Compound  Symmetry  Theory  ρ [g/cm^3]  Energy relative to competing phases [meV per atom]  Cohesive energy per atom [eV/atom]
CuN3Si2  Cmc21, #36  r²SCAN  4.52  136  5.46